{"compound": "monoclinic Cs₂GeSe₃(001) surface", "space_group": "C2/m, No. 12", "system": "outermost layer a half-occupied layer of Se, subsurface CsGe", "method": "r2SCAN+rVV10", "tensile surface stress averaged over directions [N/m]": 0.3}